Simulation summary

When the neutral point defect Te(Ti) in a sheet of TiSTe (biaxial strain ε_∥ = +3%, cell size 36 atoms) is calculated with PBEsol, the DOS within ~0.4 eV of E_F is 0.394 states/eV per atom.

We ran PBE on Re2N in P6_3/mmc and found that its DOS within ~0.4 eV of E_F is 0.386 states/eV per atom.

When the neutral point defect V(Al) (next to 6 Al, 2 Cu and 4 Mo) in Mo2CuAl5 in P4/mmm (cell size N_atoms = 32) is calculated with LAK, the DOS within ~0.4 eV of E_F is 0.326 states/eV per atom.

We ran PBEsol on a neutral Ta-on-Ti antisite in TiTaSi2 in Immm (under +1% of biaxial strain in the (010) plane (on the ordered crystal's own axes), 32-atom cell) and found that its DOS within ~0.4 eV of E_F is 0.511 states/eV per atom.

We ran r2SCAN on Th2SiGe in Pmc21 and found that its DOS within ~0.4 eV of E_F is 0.560 states/eV per atom.

When Sn substituting for Al in SrAl2Si2 in P-3m1 (1 in 12) is calculated with r2SCAN, the DOS within ~0.4 eV of E_F is 0.126 states/eV per atom.

When the point defect N(C) (next to 4 Hf and 2 Ti) in ordered Hf0.75Ti0.25C in Pm-3m (site fraction 1/16) is calculated with PBEsol, the DOS within ~0.4 eV of E_F is 0.161 states/eV per atom.

We ran AM05 on HfNbS4 in P-3m1 and found that its DOS within ~0.4 eV of E_F is 0.350 states/eV per atom.

We ran SCAN on the point defect In(Si) in Si4Ge3C in P-43m (site fraction 1/16) and found that its DOS within ~0.4 eV of E_F is 0.150 states/eV per atom.

We ran PBEsol on the point defect O(C) in Ti2CN in Pmm2 (x_O = 12.5%) (remark: doubtful) and found that its DOS within ~0.4 eV of E_F is 0.683 states/eV per atom.

When Si2CGe in P63mc is calculated with GFN1-xTB (tight binding), the DOS within ~0.4 eV of E_F is 0.077 states/eV per atom.

We ran PBEsol on NbCoCu in Imma and found that its DOS within ~0.4 eV of E_F is 1.260 states/eV per atom, its spin polarization around the Fermi energy is 1.24 % and its maximum site-projected spin moment is 0.225 μB.

We ran r2SCAN on the point defect Li(Ga) in YGa2 in P6/mmm (site fraction 1/16) and found that its DOS within ~0.4 eV of E_F is 0.386 states/eV per atom.

When ordered Hf0.5Ti0.5WO4 in P2/m is calculated with PBEsol, the DOS within ~0.4 eV of E_F is 0.525 states/eV per atom.

When the point defect Cd(Sb) (site 1 of 2) in Ge3Sb2Se6 in Cm (site fraction 1/6) is calculated with LDA, the DOS within ~0.4 eV of E_F is 0.132 states/eV per atom.

When the neutral point defect Au(Ga) in Au2InGa2 in P6_3/mmc (cell size N_atoms = 30) is calculated with PBE, the DOS within ~0.4 eV of E_F is 0.365 states/eV per atom.

When SrMg2 in P6_3/mmc is calculated with AM05, the DOS within ~0.4 eV of E_F is 0.708 states/eV per atom.

We ran PBEsol on HfZrCN in R3m and found that its DOS within ~0.4 eV of E_F is 0.241 states/eV per atom.

We ran PBEsol on Ti3VCo8Sn4 in Pm-3m and found that its DOS within ~0.4 eV of E_F is 0.768 states/eV per atom, its spin polarization around the Fermi energy is -5.15 %, its maximum site-projected spin moment is 1.027 μB and its VCo2Sn–TiCo2Sn mixing energy (Fm-3m endmembers as reference) is -1.907 meV atom⁻¹.

When the neutral point defect Ta(i) in TaMoSe4 in P-6m2 (cell size N_atoms = 24) is calculated with PBE+D3(BJ), the DOS within ~0.4 eV of E_F is 0.433 states/eV per atom.

When the neutral point defect O(i) in 2Ha-tantalum(IV) selenide (cell size N_atoms = 24) is calculated with PBE+D3(BJ), the DOS within ~0.4 eV of E_F is 0.474 states/eV per atom.

When the neutral point defect v(N) (next to 6 V) in WV6N7 in R-3 (cell size N_atoms = 28) is calculated with r2SCAN, the DOS within ~0.4 eV of E_F is 0.424 states/eV per atom.

When a substitutional Rb impurity at the K site in tetragonal KAu4Sn2 in I4/mcm (substituted fraction x = 1/4) is calculated with r²SCAN+rVV10 (remark: doubtful), the DOS within ~0.4 eV of E_F is 0.329 states/eV per atom.

We ran LDA on Mg2Hg in Pnma and found that its DOS within ~0.4 eV of E_F is 0.311 states/eV per atom.